DFT results

| formula | space group | system | method | remark | result |
|---|---|---|---|---|---|
| amorphous In-Ga-Zn-O (In:Ga:Zn = 1:2:1) | - | O atom (bonded to 1 In and 2 Ga at 1.82 to 2.18 Å), non-defective cell, melt-quench realization 5 | LAK on r²SCAN geometries | such values missed their lab check; a learned potential made the glass | ¹⁷O quadrupole coupling constant (C_Q) 4.71 MHz |
| monoclinic ZrO2 | P21/c | N on O's site next to Sc on Zr's site, charge -1, spin 1/2, on the O site with 4 Zr at a mean 2.21 Å, about C1 symmetry, nucleus: O with 4 Zr at 2.14 to 2.32 Å, 2.63 Å from the atom with the most spin | HSE06 | this charge is never the stable one | isotropic ¹⁷O hyperfine constant A$_{iso}$ -10.2 MHz; anisotropic ¹⁷O hyperfine coupling constant b (A∥ = a + 2b) -4.23 MHz; ¹⁷O C$_{Q}$ -0.71 MHz; EFG asymmetry parameter η 0.78; atomic spin population (Voronoi partitioning) 0.024 electrons; net s-electron spin within the atom's projector augmented-wave sphere 0.001 electrons |
| hexagonal BN | - | O incorporated on the N sublattice paired with interstitial H (O$_{N}$–H$_{i}$), at the measured lattice, charge +1, spin 1/2, about Cs symmetry, nucleus: B with 3 N at 1.43 to 1.45 Å, 2.97 Å from the atom with the most spin, mean of 2 alike | HSE06 | in a test radical the isotropic part was over 25% off the all-electron value | isotropic ¹¹B hyperfine coupling constant -3.95 MHz; dipolar hyperfine coupling T of ¹¹B (A∥ = a$_{iso}$ + 2T) -0.88 MHz |
| MgZn7Se8 | F-43m | interstitial C, an ordered alloy | HSE06 | a lower state may be missing; the host's gap may be too narrow; this method missed its lab check | trap level E$_{t}$ − E$_{v}$ (2+/1+) 0.58 eV; trap depth E$_{c}$ − E$_{t}$ (2+/1+) 1.91 eV; trap level E$_{t}$ − E$_{v}$ (1+/0) 1.05 eV; trap depth E$_{c}$ − E$_{t}$ (1+/0) 1.44 eV; trap level E$_{t}$ − E$_{v}$ (0/1-) 2.00 eV; trap depth E$_{c}$ − E$_{t}$ (0/1-) 0.50 eV |